Q: What does MACE-MPA-0 (machine-learned potential) give for BiSbTi4O11 (Cm, no. 8) (remark: doubtful: the cell and its end members may not have kept one structure)?
A: The energy of mixing from Bi2Ti4O11 and Sb2Ti4O11 in the C2/m structure is -3.727 meV/atom.